Calculated properties

Formula & Space group & Method & Real part of the relative permittivity at 633 nm & Imaginary part of the dielectric constant at a wavelength of 633 nm \\
\hline
orthorhombic PdNiTe3 & Cmc21, No. 36 & r2SCAN & -9.5 & 19 \\